{"formula": "YSF", "sg": "Pnma", "case": "-3% biaxial strain in the (001) plane, other dimensions held", "xc": "DFT-HSE06", "computed smallest direct gap [eV]": 4.513}
{"formula": "Cd3 Mg3 S4 Se2", "sg": "P4mm, #99", "xc": "PET-OMat-S (machine-learned potential)", "remark": "without LO-TO splitting", "highest zone-center phonon frequency [cm-1]": 300}